Calculated properties

| Crystal | Symmetry | System | Method | Average linear-response Hubbard U [eV] | Mean linear-response V (metal–ligand) [eV] | d-orbital contribution to the valence band maximum from PBEsol+U+V [%] |
|---|---|---|---|---|---|---|
| tetragonal O20Tc3Ti6V | I4_1md | element: V | PBEsol+U+V | 6.94 | 1.42 | 28 |